First-principles data

[r2SCAN] (0001) Ti1 U2 surface in P6/mmm, No. 191, outermost layer Ti, subsurface 2 U and, on the other side, outermost layer 2 U, subsurface Ti: mean surface energy = 2.37 J/m², mean tensile surface stress averaged over directions = 1.9 N/m
[r2SCAN] (001) Ca2 Ga1 Pt2 surface in C2/c, No. 15, outermost layer half a plane of Ga, subsurface Ca: mean surface energy = 1.10 J/m², mean tensile surface stress averaged over directions = 1.3 N/m
[r2SCAN] (0001) In1 Mg2 Sr3 surface in P-3m1, No. 164, outermost layer Mg, subsurface Sr and Mg and, on the other side, outermost layer Sr, subsurface Mg: mean surface energy = 0.61 J/m², mean tensile surface stress averaged over directions = 0.2 N/m
[r2SCAN] (110) Mg1 O6 Pd2 Pt1 surface in Cmmm, No. 65, outermost layer half a plane of O, subsurface O and MgPd and, on the other side, outermost layer half a plane of O, subsurface O and PdPt: mean surface energy = 1.99 J/m², mean tensile surface stress averaged over directions = 1.6 N/m
[r2SCAN] (0001) Cd1 Cu1 Pr1 surface in P-62m, No. 189, outermost layer Cu2Cd3, subsurface Pr3Cu and, on the other side, outermost layer Pr3Cu, subsurface Cu2Cd3: mean surface energy = 1.10 J/m², mean tensile surface stress averaged over directions = 0.8 N/m
[r2SCAN] (101) Cu1 Mg6 O8 Zn1 surface in P4/mmm, No. 123, outermost layer half a plane of Mg2O2, subsurface CuMgO2 and, on the other side, outermost layer half a plane of Mg2O2, subsurface MgZnO2: mean surface energy = 1.71 J/m², mean tensile surface stress averaged over directions = 2.4 N/m
[r2SCAN] (0001) C1 O1 Zr2 surface in R-3m, No. 166, outermost layer Zr, subsurface C and, on the other side, outermost layer O, subsurface Zr: mean surface energy = 1.57 J/m², mean tensile surface stress averaged over directions = -0.1 N/m
[r²SCAN+rVV10] (100) spinel Dy2CdS4 surface, outermost layer half a plane of Cd, subsurface Dy2S4: mean surface energy = 0.77 J/m², filled surface states above valence top = 0.15 eV, mean tensile surface stress averaged over directions = 0.6 N/m
[r2SCAN] (20-1) As3 W2 surface in C2/m, No. 12, outermost layer As, subsurface W and, on the other side, outermost layer As, subsurface As: mean surface energy = 1.41 J/m², mean tensile surface stress averaged over directions = 1.4 N/m
[r2SCAN] Mn5Fe3 in Cmmm, (110) surface, ending in MnFe over Fe and, on the other side, ending in Fe over Mn: mean surface energy = 2.16 J/m², mean tensile surface stress averaged over directions = 1.0 N/m
[r2SCAN] (211) Mn surface in I-43m, No. 217, outermost layer 4 Mn (out of 6 Mn), subsurface 2 Mn and, on the other side, outermost layer 2 Mn (out of 6 Mn), subsurface Mn: mean surface energy = 1.67 J/m², mean tensile surface stress averaged over directions = 1.4 N/m
[r2SCAN] (101) Ir1 Si3 Tb1 surface in I4mm, No. 107, outermost layer half a plane of Tb, subsurface Si: mean surface energy = 1.45 J/m², mean tensile surface stress averaged over directions = 1.5 N/m
[r2SCAN] (100) Cu1 Ga4 Pd1 Sr2 surface in Amm2, No. 38, outermost layer half a plane of Ga, subsurface Ga and SrCu and, on the other side, outermost layer half a plane of Ga, subsurface SrPd: mean surface energy = 1.00 J/m², mean tensile surface stress averaged over directions = 0.2 N/m
[r2SCAN] (11-1) As1 Cd2 Ge2 P3 surface in C2, No. 5, outermost layer As, subsurface CdGe and, on the other side, outermost layer CdP, subsurface Ge: mean surface energy = 0.69 J/m², empty surface states below conduction bottom = 0.18 eV, mean tensile surface stress averaged over directions = 0.8 N/m
[r2SCAN] (10-11) Ba1 Ir1 O6 Rh1 surface in P312, No. 149, outermost layer 2 O, subsurface Rh and, on the other side, outermost layer 2 O, subsurface Ir: mean surface energy = 0.81 J/m², mean tensile surface stress averaged over directions = 0.2 N/m
[r2SCAN] La3Nb8O24 in C2/m, (001) surface, ending in La3O4 over 8 O and, on the other side, ending in 8 O over 4 Nb: mean surface energy = 1.18 J/m², mean tensile surface stress averaged over directions = 2.6 N/m
[r2SCAN] (101) Be2 P4 Si1 Sn1 surface in I-4, No. 82, outermost layer Be, subsurface P and Sn and, on the other side, outermost layer P, subsurface Be and P: mean surface energy = 1.31 J/m², mean tensile surface stress averaged over directions = 1.1 N/m
[r²SCAN+rVV10] (10-11) Ba1 S1 Se1 Sr1 surface in R3m, No. 160, outermost layer half a plane of Ba, subsurface S and, on the other side, outermost layer half a plane of Ba, subsurface Se: mean surface energy = 0.81 J/m², filled surface states above valence top = 0.15 eV, mean tensile surface stress averaged over directions = 0.2 N/m
[r2SCAN] (001) As2 Co2 Eu1 surface in I4/mmm, No. 139, outermost layer As, subsurface 2 Co and, on the other side, outermost layer Eu, subsurface As: mean surface energy = 1.01 J/m², mean tensile surface stress averaged over directions = 0.9 N/m
[r2SCAN] Nb5B6 in Cmmm, (010) surface, ending in Nb over B and B: mean surface energy = 3.37 J/m², mean tensile surface stress averaged over directions = 5.5 N/m
[r2SCAN] (001) Ba1 Co1 Mn1 O5 Y1 surface in Pm, No. 6, outermost layer Ba, subsurface O and, on the other side, outermost layer Co, subsurface 2 O: mean surface energy = 0.86 J/m², mean tensile surface stress averaged over directions = 1.7 N/m
[r2SCAN] (110) A15 V3Pt surface, outermost layer V, subsurface V and Pt and, on the other side, outermost layer V, subsurface Pt: mean surface energy = 2.87 J/m², mean tensile surface stress averaged over directions = 0.4 N/m
[r2SCAN] Sc3MgO in Pm-3m, (111) surface, ending in Sc3Mg over O and, on the other side, ending in O over Sc3Mg: mean surface energy = 1.35 J/m², mean tensile surface stress averaged over directions = -0.1 N/m
[r2SCAN] (101) As4 Ge1 Sn1 Zn2 surface in I-4, No. 82, outermost layer As, subsurface Zn and, on the other side, outermost layer Zn, subsurface As and Ge: mean surface energy = 0.84 J/m², mean tensile surface stress averaged over directions = 1.2 N/m